{"formula": "vitreous Ta2O5", "case": "one He atom, at one cell's lowest site, centred 3.16 Å from the nearest atom of the undisturbed glass, closest contact He to O 3.16 Å", "xc": "r²SCAN on r²SCAN+rVV10 geometries", "remark": "not checked against measurements; a learned potential made the glass", "gas insertion energy E_ins (w.r.t. the free gas, negative for binding) [eV]": -0.01}
{"formula": "TiC", "sg": "Fm-3m, no. 225", "case": "B trapped at a vacancy of C, B next to 6 Ti, including the vacancy's formation, B taken from B2H6 with release of H2, removed C referred to the pure element", "xc": "r²SCAN+rVV10 on rescaled r²SCAN geometries", "remark": "not checked against measurements", "energy of solution ΔE_sol (ZPE not included) [eV]": 1.37, "heat of solution with the ZPE correction calculated in r2SCAN [eV]": 1.04}
{"formula": "P-doped silica glass (PSG, atomic P/Si = 1/8, Si32P4O74 supercell)", "case": "one CH4 molecule, at one cell's lowest site, centred 3.27 Å from the nearest atom of the undisturbed glass, closest contact H to O 2.67 Å", "xc": "r²SCAN+rVV10", "remark": "not checked against measurements; the glass is a bond-switching model", "gas insertion energy E_ins (w.r.t. the free gas, negative for binding) [eV]": -0.37, "ZPE correction to E_sol [eV]": 0.05}
{"formula": "WSi2", "sg": "I4/mmm, no. 139", "case": "silver-on-tungsten substitution", "xc": "r²SCAN", "remark": "not checked against measurements; may not be converged with the cell's size", "solution energy of Ag relative to bulk Ag and bulk W [eV]": 4.24}
{"formula": "an extra Bi atom in hydrogenated amorphous silicon carbonitride (SiCN:H) with 39% H", "case": "charge 0, mean over cells' lowest sites", "xc": "r²SCAN+rVV10 on r²SCAN geometries", "remark": "not checked against measurements; the glass is a bond-switching model; the glass settled further in some cells", "E_sol (ref. bulk Bi) [eV]": 1.52, "formation energy with μ_Bi set to the energy of an isolated Bi atom [eV]": -1.03}
{"formula": "Nb", "sg": "Im-3m", "case": "C trapped at a vacancy, C next to 6 Nb, including the vacancy's formation, C taken from diamond", "xc": "r²SCAN+rVV10 on rescaled r²SCAN geometries", "remark": "not checked against measurements", "energy of solution ΔE_sol (ZPE not included) [eV]": 1.48}
{"formula": "amorphous C96H54 (a-C:H, [H] = 36 at.%)", "case": "one Kr atom, at one cell's lowest site, centred 2.89 Å from the nearest atom of the undisturbed glass, closest contact Kr to H 2.90 Å", "xc": "rev-vdW-DF2 on r²SCAN+rVV10 geometries", "remark": "not checked against measurements; the glass is a bond-switching model", "gas insertion energy E_ins (w.r.t. the free gas, negative for binding) [eV]": -0.39}
{"formula": "NiAl", "sg": "Pm-3m, no. 221", "case": "cobalt-on-aluminum substitution", "xc": "optB86b-vdW on r²SCAN geometries", "remark": "not checked against measurements", "solution energy of Co relative to bulk Co and bulk Al [eV]": 1.73}
{"formula": "interstitial La in OSG (SiCOH) (a quarter of bridging linkages CH2)", "case": "charge 0, mean over cells' lowest sites", "xc": "DD-PBE0 on r²SCAN geometries", "remark": "not checked against measurements; the glass is a bond-switching model", "formation energy with μ_La set to the energy of an isolated La atom [eV]": -2.25}
{"formula": "an extra Mg atom in hydrogenated amorphous silicon carbonitride (SiCN:H) with 39% H", "case": "charge 0, mean over cells' lowest sites", "xc": "r²SCAN+rVV10 on r²SCAN geometries", "remark": "not checked against measurements; the glass is a bond-switching model", "E_sol (ref. bulk Mg) [eV]": -0.21, "formation energy with μ_Mg set to the energy of an isolated Mg atom [eV]": -2.03}
{"formula": "interstitial metal atom, Ni, in organosilicate low-k dielectric (SiCOH) with [CH3]/[Si] = 2/3", "case": "charge 0, mean over cells' lowest sites", "xc": "DD-PBE0 on r²SCAN geometries", "remark": "not checked against measurements; the glass is a bond-switching model", "formation energy with μ_Ni set to the energy of an isolated Ni atom [eV]": 0.37}
{"formula": "Cd_i in amorphous Al2O3", "case": "charge +2, Fermi level at mid-gap, mean over cells' lowest sites", "xc": "PBEsol on r²SCAN geometries", "remark": "not checked against measurements; a learned potential made the glass", "E_sol (ref. bulk Cd) [eV]": 1.21, "formation energy with μ_Cd set to the energy of an isolated Cd atom [eV]": 0.02}
{"formula": "Ir", "sg": "Fm-3m, no. 225", "case": "fluorine at an interstitial site, most stable site, F next to 4 Ir, F taken from HF with release of H2", "xc": "r²SCAN+rVV10 on rescaled r²SCAN geometries", "remark": "not checked against measurements", "energy of solution ΔE_sol (ZPE not included) [eV]": 6.90, "heat of solution with the ZPE correction calculated in r2SCAN [eV]": 6.88}
{"formula": "one La interstitial in FSG (SiOF) with 7% F", "case": "charge +2, Fermi level at mid-gap, mean over cells' lowest sites", "xc": "r²SCAN+rVV10 on r²SCAN geometries", "remark": "not checked against measurements; the glass is a bond-switching model", "E_sol (ref. bulk La) [eV]": -0.67, "formation energy with μ_La set to the energy of an isolated La atom [eV]": -4.88}
{"formula": "TiAl3", "sg": "I4/mmm, no. 139", "case": "germanium-on-aluminum substitution, the lowest of the inequivalent sites, rich limits set by the pure elements or spontaneous vacancies, ignoring other compounds", "xc": "RPBE on r²SCAN geometries", "remark": "not checked against measurements", "solution energy of Ge under Ti-rich conditions, relative to bulk Ge [eV]": -0.58, "solution energy of Ge under Al-rich conditions, relative to bulk Ge [eV]": -0.06}
{"formula": "Al3Sc", "sg": "Pm-3m, no. 221", "case": "chromium-on-scandium substitution", "xc": "r²SCAN", "remark": "not checked against measurements", "solution energy of Cr relative to bulk Cr and bulk Sc [eV]": 1.99}
{"formula": "Mo2N", "sg": "I41/amd", "case": "interstitial Ru", "xc": "r²SCAN", "remark": "not checked against measurements; the host's order may not be its lowest; the perfect host can distort, which makes this less sure; a lower, rearranged form of the interstitial may be missing; a lower, disordered structure isn't counted", "dissolution energy of Ru, referenced to bulk Ru [eV]": 5.04}
{"formula": "Ru", "sg": "P63/mmc, no. 194", "case": "substitutional cobalt dopant", "xc": "r²SCAN", "remark": "not checked against measurements", "dissolution energy of Co, referenced to bulk Co [eV]": 0.59}
{"formula": "vitreous Al2SiO5", "case": "one He atom, at one cell's lowest site, centred 2.5 Å from the nearest atom of the undisturbed glass, closest contact He to O 2.65 Å", "xc": "rev-vdW-DF2 on r²SCAN+rVV10 geometries", "remark": "not checked against measurements; a learned potential made the glass; bonds of the glass change; counted from a lower form of the glass", "gas insertion energy E_ins (w.r.t. the free gas, negative for binding) [eV]": 0.06}
{"formula": "Ru_i in amorphous TiO2", "case": "charge +2, Fermi level at mid-gap, mean over cells' lowest sites", "xc": "PBEsol on r²SCAN geometries", "remark": "not checked against measurements; a learned potential made the glass", "E_sol (ref. bulk Ru) [eV]": 0.24, "formation energy with μ_Ru set to the energy of an isolated Ru atom [eV]": -7.53}
{"formula": "Ca_i in amorphous InGaZnO4", "case": "charge +2, Fermi level at mid-gap, mean over cells' lowest sites", "xc": "HSE06 on r²SCAN geometries", "remark": "not checked against measurements; a learned potential made the glass", "formation energy with μ_Ca set to the energy of an isolated Ca atom [eV]": -8.13}
{"formula": "Mo2C", "sg": "Pbcn, no. 60", "case": "H trapped at a vacancy of Mo, H next to 3 Mo and 1 C, including the vacancy's formation, H taken from H2 gas, removed Mo referred to the pure element", "xc": "PBEsol on rescaled r²SCAN geometries", "remark": "not checked against measurements", "energy of solution ΔE_sol (ZPE not included) [eV]": 2.58, "heat of solution with the ZPE correction calculated in r2SCAN [eV]": 2.63}
{"formula": "amorphous SiOₓ (x = 1.5) containing one interstitial Na atom", "case": "charge +1, Fermi level at mid-gap, mean over cells' lowest sites", "xc": "HSE06 on r²SCAN geometries", "remark": "not checked against measurements; the glass is a bond-switching model", "formation energy with μ_Na set to the energy of an isolated Na atom [eV]": -1.97}
{"formula": "CuAl2", "sg": "I4/mcm, no. 140", "case": "zinc-on-copper substitution", "xc": "r²SCAN", "remark": "not checked against measurements", "solution energy of Zn relative to bulk Zn and bulk Cu [eV]": 0.61}
{"formula": "vitreous Si4O5N2", "case": "one CO molecule, at one cell's lowest site, centred 2.68 Å from the nearest atom of the undisturbed glass, closest contact C to O 2.64 Å", "xc": "r²SCAN on r²SCAN+rVV10 geometries", "remark": "not checked against measurements; a learned potential made the glass; for the intact gas, which may also react with the glass", "gas insertion energy E_ins (w.r.t. the free gas, negative for binding) [eV]": 0.11}
{"formula": "single Mo impurity in phosphosilicate glass at 1 P : 8 Si", "case": "charge +3, Fermi level at mid-gap, mean over cells' lowest sites", "xc": "HSE06 on r²SCAN geometries", "remark": "not checked against measurements; the glass is a bond-switching model", "formation energy with μ_Mo set to the energy of an isolated Mo atom [eV]": 0.43}
{"formula": "NiSi", "sg": "Pnma, no. 62", "case": "N trapped at a vacancy of Si, N next to 2 Si and 2 Ni, one Ni atom moved from its own site to a site of Si, including the vacancy's formation, N taken from NH3 with release of H2, removed Si referred to the pure element", "xc": "r²SCAN", "remark": "not checked against measurements", "energy of solution ΔE_sol (ZPE not included) [eV]": 3.86, "heat of solution with zero-point correction [eV]": 3.46}
{"formula": "interstitial La in OH-containing a-SiO2 at one OH group per six Si", "case": "charge +1, Fermi level at mid-gap, mean over cells' lowest sites", "xc": "HSE06 on r²SCAN geometries", "remark": "not checked against measurements; the glass is a bond-switching model", "formation energy with μ_La set to the energy of an isolated La atom [eV]": -8.01}
{"formula": "TaB2", "sg": "P6/mmm", "case": "Cu on Ta's site", "xc": "PBEsol on r²SCAN geometries", "remark": "not checked against measurements", "solution energy of Cu relative to bulk Cu and bulk Ta [eV]": 2.32}
{"formula": "Fe", "sg": "Im-3m, no. 229", "case": "hydrogen at an interstitial site, ferromagnetic, most stable site, H next to 4 Fe, H taken from H2 gas", "xc": "PBEsol on rescaled RPBE geometries", "energy of solution ΔE_sol (ZPE not included) [eV]": 0.15, "solution energy including RPBE zero-point energy [eV]": 0.25}
{"formula": "W", "sg": "Im-3m", "case": "H trapped at a vacancy, H next to 5 W, including the vacancy's formation, H taken from H2 gas", "xc": "r²SCAN", "remark": "not checked against measurements", "energy of solution ΔE_sol (ZPE not included) [eV]": 3.22}
{"formula": "an extra Cu atom in amorphous SiO2", "case": "charge +2, Fermi level at mid-gap, mean over cells' lowest sites", "xc": "DD-PBE0 on r²SCAN geometries", "remark": "not checked against measurements; a learned potential made the glass", "formation energy with μ_Cu set to the energy of an isolated Cu atom [eV]": -0.07}